When the (111) surface of Mg3Cd [Pm-3m] (5.0 Å film) is calculated with GGA-PBE, the computed electronic band gap is 0.00 eV.

When the (0001) surface of hcp Cu [P63/mmc] (6.2 Å film) is calculated with GGA-PBE (remark: doubtful), the electronic DOS in a window of about ±0.2 eV centered on the Fermi energy is 0.358 states/eV per atom.